- tetragonal Tl2CuNiF6 [P4/mmm, tetragonal], Zn on the Tl site, 1 in 6: PBEsol (remark: not the ground state) a 3.942 Å, unit cell dimension c 8.847 Å, per-atom volume change ΔV/V_0 1.890 %